DFT results

HSE06 gives an O atom (bonded to 1 H at 0.99 Å, 1 Zn at 1.98 Å and 1 In at 2.01 Å; bonded to the added H; 0.9 Å into the amorphous InGaZnO4 from the interface) at a Ga vacancy with added H (charge 0; 1.3 Å into the amorphous InGaZnO4 from the interface) in a stack of a-SiO2/a-InGaZnO4 stack (model 2) (remark: one small model of the interface; includes a wider rearrangement of the stack; atoms move off their sites) an IAO atomic charge of oxygen in the electronic ground state of -0.94 e. HSE06 gives an O atom (bonded to 2 Hf at 2.14 to 2.30 Å and 2 Zr at 2.21 to 2.33 Å; 4.6 Å from the defect's centre; 2.3 Å into the orthorhombic Hf0.5Zr0.5O2 from the interface) at an O vacancy (charge 0; 1.9 Å into the amorphous SiO2 from the interface) in a stack of orthorhombic Hf0.5Zr0.5O2(100) on amorphous SiO2 (remark: one small model of the interface; the alloy is an ordered stand-in) an IAO atomic charge of oxygen in the electronic ground state of -0.84 e. HSE06 gives an O atom (bonded to 3 Al at 1.70 to 1.95 Å; 3.8 Å from the defect's centre; 2.8 Å into the amorphous Al2O3 from the interface) at interstitial H (charge -1; 0.9 Å into the Si from the interface) in a stack of Al2O3 on (001) silicon (remark: one small model of the interface) an IAO atomic charge of oxygen in the electronic ground state of -0.95 e. HSE06 gives an O atom (bonded to 3 Si at 1.75 to 1.76 Å; 4.2 Å from the defect's centre; 3.1 Å into the amorphous SiO2 from the interface at the Si face (0001) of 4H-SiC) at an O vacancy (charge +2; 5.4 Å into the amorphous SiO2 from the interface at the C face (000-1) of 4H-SiC) in a stack of nitrided SiO2 on the (0001) and (000-1) faces of 4H-SiC (remark: one small model of the interface; not converged with the cell's size) an IAO atomic charge of oxygen in the electronic ground state of -0.87 e. HSE06 gives an O atom (bonded to 3 Si at 1.84 to 1.85 Å; 4.8 Å from the defect's centre; 2.3 Å into the amorphous SiO2 from the Si/SiO2 interface at the channel's lower face) at an O vacancy (charge +2; 2.6 Å into the amorphous SiO2 from the SiO2/HfO2 interface nearest the channel's lower face) in a stack of HfO2 on Si(001) with an interfacial SiO2 layer (remark: one small model of the interface; includes a wider rearrangement of the stack; atoms move off their sites) an IAO atomic charge of oxygen in the electronic ground state of -0.82 e. HSE06 predicts that an O atom (bonded to 4 Hf at 2.05 to 2.37 Å; 2.3 Å from the defect's centre; 2.4 Å into the amorphous HfO2 from the interface) at interstitial H (charge -1; 3.5 Å into the amorphous HfO2 from the interface) in a stack of non-crystalline HfO2 layer over a non-crystalline Al2O3 underlayer (remark: one small model of the interface; includes a wider rearrangement of the stack) has an IAO atomic charge of oxygen in the electronic ground state of -0.78 e. HSE06 gives an O atom (bonded to 1 Zn at 1.97 Å and 2 Hf at 2.00 to 2.18 Å; 3.5 Å from the defect's centre; 1.2 Å into the amorphous HfO2 from the interface) at an O vacancy (charge 0; 2.0 Å into the amorphous InGaZn4O7 from the interface) in a stack of amorphous HfO2 on amorphous InGaZn4O7 (remark: one small model of the interface; includes a wider rearrangement of the stack; atoms move off their sites) an IAO atomic charge of oxygen in the electronic ground state of -0.99 e.